DFT results

revPBE gives Sr2HfSnN4 (strontium hafnium tin nitride) in C2/m an atomic volume of 15.1 Å^3/atom.